formula & space group & system & functional & remark & result \\
\hline
Ti5CuAl4 & P4/mmm & (101) surface, 8.3 Å film & PBEsol & - & electronic DOS in a window of about ±0.2 eV centered on the Fermi energy 1.129 states/eV per atom \\
MoPt2Cu & P4/mmm & (110) surface plane, 5.8 Å film & r²SCAN+SOC & - & electronic DOS in a window of about ±0.2 eV centered on the Fermi energy 0.634 states/eV per atom \\
Ti2CoCu & P4mm & (110) surface plane, 8.6 Å film & r²SCAN+rVV10 & doubtful & electronic DOS in a window of about ±0.2 eV centered on the Fermi energy 0.924 states/eV per atom; DOS spin polarization near EF -18.53 %; largest single-site spin moment (m_max) 1.463 μ_B \\
VMo2CrN4 & P3m1 & (11-20) surface plane, 5.5 Å film & LDA & - & electronic DOS in a window of about ±0.2 eV centered on the Fermi energy 0.697 states/eV per atom \\
Ir2NiO6 & P42/mnm & (100) surface plane, 4.4 Å film & r2SCAN & - & electronic DOS in a window of about ±0.2 eV centered on the Fermi energy 0.362 states/eV per atom; DOS spin polarization near EF 19.04 %; largest single-site spin moment (m_max) 1.503 μ_B \\
La3RhNi2Sn3 & - & (10-10) surface slab, about 13 Å thick (on the ordered crystal's own axes) & r2SCAN & - & electronic DOS in a window of about ±0.2 eV centered on the Fermi energy 0.487 states/eV per atom \\
Ti3Sb & Pm-3m & - & LDA (VWN)+SOC & - & electronic DOS in a window of about ±0.2 eV centered on the Fermi energy 1.540 states/eV per atom; Fermi velocity averaged over the Fermi surface 2.261 10⁵ m/s \\
ordered MgIn0.8Al0.2 & P4/mmm & (101) surface plane, 9.4 Å film & r²SCAN+SOC & doubtful & electronic DOS in a window of about ±0.2 eV centered on the Fermi energy 0.443 states/eV per atom \\
WIr2Ga & P4/mmm & - & r²SCAN+SOC & - & electronic DOS in a window of about ±0.2 eV centered on the Fermi energy 0.335 states/eV per atom; Fermi velocity averaged over the Fermi surface 6.758 10⁵ m/s \\
YScAgCu & F-43m & (110) surface plane, 9.7 Å film & PBEsol & - & electronic DOS in a window of about ±0.2 eV centered on the Fermi energy 0.953 states/eV per atom \\
HfTaGe & P4/nmm & - & OFR2 & - & electronic DOS in a window of about ±0.2 eV centered on the Fermi energy 0.383 states/eV per atom \\
Y2ScCu3 & P4/mmm & (101) surface plane, 6.4 Å film & HSE06 & - & electronic DOS in a window of about ±0.2 eV centered on the Fermi energy 0.747 states/eV per atom \\
Cu5Al4 & I4/mmm & (110) surface plane, 22.2 Å film & BEEF-vdW & doubtful & electronic DOS in a window of about ±0.2 eV centered on the Fermi energy 0.328 states/eV per atom \\
Ir2Co2NiAl5 & P2/m & (110) surface plane, 5.3 Å film & BEEF-vdW & - & electronic DOS in a window of about ±0.2 eV centered on the Fermi energy 0.625 states/eV per atom \\
YAgCu & I4mm & (110) surface plane, 12.5 Å film & HSE06 & - & electronic DOS in a window of about ±0.2 eV centered on the Fermi energy 0.385 states/eV per atom \\
Sc5GeS4 & - & (110) surface slab, about 12 Å thick ({210} on the underlying cubic axes), with Lu for the outermost Sc & r2SCAN & - & electronic DOS in a window of about ±0.2 eV centered on the Fermi energy 0.457 states/eV per atom \\
Ti2SiAsTe2 & P-4m2 & two-dimensional structure, 2 layers & r²SCAN-L & - & electronic DOS in a window of about ±0.2 eV centered on the Fermi energy 0.347 states/eV per atom \\
Ta2RuFe3 & P63/mmc & (10-10) surface, 12.4 Å film & LDA & - & electronic DOS in a window of about ±0.2 eV centered on the Fermi energy 1.484 states/eV per atom; DOS spin polarization near EF -11.78 %; largest single-site spin moment (m_max) 2.161 μ_B \\
AuInSn & F-43m & (110) surface, 4.7 Å film & r2SCAN & doubtful & electronic DOS in a window of about ±0.2 eV centered on the Fermi energy 0.556 states/eV per atom \\
CaNbRh2 & P4/mmm & (110) surface plane, 4.4 Å film & r²SCAN+D3(BJ) & - & electronic DOS in a window of about ±0.2 eV centered on the Fermi energy 0.773 states/eV per atom \\
VRhNiZn & P4mm & - & PBEsol & - & electronic DOS in a window of about ±0.2 eV centered on the Fermi energy 0.899 states/eV per atom; Fermi velocity averaged over the Fermi surface 3.028 10⁵ m/s; arithmetic mean of the Voigt and Reuss shear moduli 77.66 GPa; Young's modulus E in the Hill approximation 206.7 GPa; stiffness matrix element C11 309.8 GPa; stiffness matrix element C12 125.8 GPa \\
Ta5Sb4 & I4/m & (001) surface plane, 7.0 Å film & HISS & - & electronic DOS in a window of about ±0.2 eV centered on the Fermi energy 0.553 states/eV per atom \\
Pd2Sn4Sb & R-3m & (10-11) surface plane, 7.7 Å film & r2SCAN & - & electronic DOS in a window of about ±0.2 eV centered on the Fermi energy 0.481 states/eV per atom \\
YbPb & P4/mmm & (101) surface plane, 11.0 Å film & r²SCAN+D3(BJ) & - & electronic DOS in a window of about ±0.2 eV centered on the Fermi energy 0.472 states/eV per atom \\
ScZrP2 & P4/mmm & (110) surface plane, 10.5 Å film & HSE06 & - & electronic DOS in a window of about ±0.2 eV centered on the Fermi energy 0.220 states/eV per atom \\
Sc3GaO & Cmcm & - & r2SCAN & - & electronic DOS in a window of about ±0.2 eV centered on the Fermi energy 0.658 states/eV per atom \\
Ti4AuGaC2 & P-6m2 & (11-20) surface, 7.6 Å film & r²SCAN+SOC & - & electronic DOS in a window of about ±0.2 eV centered on the Fermi energy 0.636 states/eV per atom \\
ZrCoZn & P-62m & (10-10) surface plane, 17.6 Å film & HSE06 & - & electronic DOS in a window of about ±0.2 eV centered on the Fermi energy 0.516 states/eV per atom \\
ScAgGe & P-62m & (10-10) surface plane, 19.7 Å film & LDA & - & electronic DOS in a window of about ±0.2 eV centered on the Fermi energy 0.352 states/eV per atom \\
Sc2Ag2C & - & (11-20) surface slab, about 10 Å thick (on the ordered crystal's own axes) & PBEsol & - & electronic DOS in a window of about ±0.2 eV centered on the Fermi energy 0.521 states/eV per atom \\
NbV2C2 & R-3m & (11-20) surface, 7.5 Å film & r2SCAN & - & electronic DOS in a window of about ±0.2 eV centered on the Fermi energy 0.470 states/eV per atom; DOS spin polarization near EF -1.29 %; largest single-site spin moment (m_max) 0.812 μ_B \\
Hf3Si2 & P4/mbm & (100) surface plane, 17.4 Å film & HSE06 & - & electronic DOS in a window of about ±0.2 eV centered on the Fermi energy 0.526 states/eV per atom \\